First-principles data

When monoclinic TiZr$_2$TaSe$_8$ (P2/m, #10) is calculated with r2SCAN+D3(BJ)+SOC, the density of electronic states g(E) within roughly 0.4 eV on either side of the Fermi level is 0.365 states/eV per atom.
We ran r2SCAN meta-GGA on Sn substituting for Ga in IrPdCuGa (F-43m) (1 in 8) and found that its length of lattice vector a is 6.025 Å, its average distance from the dopant site to its 8 nearest neighbors is 2.666 Å and its atomic volume change ΔΩ/Ω$_0$ is 1.521 %.
We ran PBEsol+DMFT on orthorhombic LaCrCl$_3$F$_3$ (Fmm2, #42) and found that its highest long-lived on-site d-electron moment in the paramagnetic (PM) phase is 2.974 μB and its maximum instantaneous local moment of a d shell is 3.093 μB.
When a (010) slab of monoclinic Sc$_3$AsTe (P2$_1$/m, #11) (5.9 Å thick film) is calculated with DFT (PBEsol), the surface energy is 1.27 J/m².
When a neutral Zn vacancy (site 5 of 7) in monoclinic MgZn$_7$S$_5$Se$_3$ (Cm, #8) (relative to the pure elements, supercell of 32 atoms) is calculated with MACE-MPA-0 (machine-learned potential), the E$_{form}$ is 3.26 eV.
We ran HSE06 hybrid DFT on Zr incorporated on the Sr sublattice in monoclinic strontium tungstate (SrWO$_4$) (C2/c, #15) (1 in every 4 substituted) (remark: doubtful: the moment doesn't fit the electron count, so bands are partly filled on this k-mesh) and found that its theoretical max. energy gap near E$_F$ is 3.187 eV, its theoretical HOMO-LUMO energy gap ΔE$_{HL}$ is 0.000 eV, its total spin moment m$_s$ of the cell is 1 μB and its maximum site-projected spin moment is 0.335 μB.
We ran HSE06@PBE on monoclinic Sn$_2$S$_3$Se (Cm, #8) and found that its theoretical lowest direct bandgap is 1.988 eV.
When a (100) slab of tetragonal CaGa$_2$Al$_2$ (P4/nmm, #129) (8.6 Å thick film) is calculated with HSE06 hybrid DFT, the density of electronic states g(E) within roughly 0.2 eV on either side of the Fermi level is 0.288 states/eV per atom.
When a sheet of CaSn2S5 (Pmmn) (2 layers) is calculated with r2SCAN+rVV10, the theoretical E$_{gap}$ is 1.67 eV.
We ran MS1 on a (0001) slab of hexagonal potassium bismuthide (P6$_3$/mmc, #194) (10.9 Å thick film) and found that its E$_{vac}$ − E$_{CBM}$ is 1.87 eV.
When Ti incorporated on the vanadium sublattice in tetragonal MnV$_2$O$_4$ (I4$_1$/amd, #141) (1 in every 8 substituted) is calculated with HSE12s (remark: not the ground state), the total spin moment m$_s$ of the cell is 35 μB and the maximum site-projected spin moment is 4.319 μB.
We ran r2SCAN+rVV10 on a neutral Si vacancy in trigonal Ni$_6$BSi$_2$ (P31m, #157) (periodic cell with 27 atoms) and found that its density of electronic states g(E) within roughly 0.4 eV on either side of the Fermi level is 0.635 states/eV per atom.